Computed values

Within r2SCAN on HSE06 geometries, an Ag interstitial (Ag_i) in alpha-quartz SiO2 (P3221, trigonal) (charge +2, spin 1/2, about C2 symmetry, nucleus: O with 2 Si at 1.64 to 1.66 Å and 1 Ag at 2.41 Å, 2.41 Å from the atom with the most spin, mean of 2 alike) (remark: in a test radical the isotropic part was over 25% off the all-electron value) is found to have an a_iso(¹⁷O) of -20.6 MHz and an axial component of the ¹⁷O hyperfine tensor, (A∥ − A_iso)/2 of -10.9 MHz.